First-principles data

Q: What does r2SCAN meta-GGA give for Cr2NH (P63/mmc)?
A: The net spin moment is 0.00 Bohr magnetons per atom.

Task: estimate the r2SCAN meta-GGA result for NaYMo2O8 (P422).
Answer: net spin moment 0.00 Bohr magnetons per atom

Q: What does HSE06 hybrid DFT give for Rb2TlInH4 (Pmmn)?
A: The net spin moment is 0.00 Bohr magnetons per atom.

Q: What does r2SCAN meta-GGA give for BaPa2VN5 (Immm)?
A: The net spin moment is 0.00 Bohr magnetons per atom.

Q: What does r2SCAN meta-GGA give for CsCr3O8 (P-3m1)?
A: The net spin moment is 0.00 Bohr magnetons per atom.

Q: What does r2SCAN meta-GGA give for Rb3NpO5 (P4/mmm)?
A: The net spin moment is 0.00 Bohr magnetons per atom.

Task: estimate the DFT (PBE) result for Cu4NiSi2S7 (C2).
Answer: net spin moment 0.00 Bohr magnetons per atom

Q: What does optB86b-vdW give for Pd3S4Br2 (C2/m)?
A: The net spin moment is 0.00 Bohr magnetons per atom.

Q: What does HSE06 hybrid DFT give for CsCu2P (R-3m)?
A: The net spin moment is 0.00 Bohr magnetons per atom.

Q: What does r2SCAN+rVV10 give for SbTeCl (P3m1)?
A: The net spin moment is 0.00 Bohr magnetons per atom.

Task: estimate the r2SCAN+rVV10 result for NiSi5P4 (I-4).
Answer: net spin moment 0.00 Bohr magnetons per atom

Q: What does r2SCAN+U give for Tl7Mn2F11 (Pmm2)?
A: The net spin moment is 0.00 Bohr magnetons per atom.

Q: What does r2SCAN+U give for Mn2OF2 (P-1)?
A: The net spin moment is 0.00 Bohr magnetons per atom.

Q: What does r2SCAN+rVV10 give for FeAl4(PO4)5 (P-1)?
A: The net spin moment is 0.00 Bohr magnetons per atom.

Task: estimate the r2SCAN meta-GGA result for YZr5C2N (P3m1).
Answer: net spin moment 0.00 Bohr magnetons per atom

Q: What does r2SCAN+rVV10 give for La2NiBeI (P-6m2)?
A: The net spin moment is 0.02 Bohr magnetons per atom.

Q: What does HSE06 hybrid DFT give for chalcopyrite LiAlTe2?
A: The net spin moment is 0.00 Bohr magnetons per atom.

Task: estimate the r2SCAN+rVV10 result for CsNaPtP2 (Cmcm).
Answer: net spin moment 0.00 Bohr magnetons per atom

Q: What does r2SCAN meta-GGA give for FeRhF6 (R-3)?
A: The net spin moment is 0.62 Bohr magnetons per atom.

Task: estimate the HSEsol result for CaY2Se4 (C2/m).
Answer: net spin moment 0.00 Bohr magnetons per atom

Task: estimate the r2SCAN+rVV10 result for Ga(OH)F2 (C2).
Answer: net spin moment 0.00 Bohr magnetons per atom

Task: estimate the DFT (PBE) result for Fe3PdN (Pm-3m).
Answer: net spin moment 1.65 Bohr magnetons per atom

Q: What does r2SCAN+U give for Sm2MnVO6 (P21/c) (remark: 4f moments left out)?
A: The net spin moment is 0.00 Bohr magnetons per atom.

Q: What does r2SCAN+U+rVV10 give for VReBr6 (P31m)?
A: The net spin moment is 0.00 Bohr magnetons per atom.